Computed values

According to GGA-PBE, In2GaAlSb4 [R3m] (remark: without LO-TO splitting) has an ω_max(Γ) of 300 cm⁻¹.